Na3LiB4O8 (space group P1)
functional: DFT (PBEsol)
remark: doubtful: the cell and its end members may not have kept one structure
formation energy referenced to the P21/c phases of LiBO2 and NaBO2: 16.48 meV/atom